Simulation summary

| Compound | Space group | Theory | Largest atomic moment [μB] | Magnetisation [T] | Size of the spin polarisation at Fermi level [%] | Lead of parallel spins over the best other order [meV per magnetic atom] |
|---|---|---|---|---|---|---|
| tetragonal TiV2 | #139 | DFT-r2SCAN | 1.78 | 0.00 | 0.00 | -99 |
| tetragonal Fe5NiB2 | #140 | DFT-r2SCAN | 2.61 | 1.92 | 44 | 173 |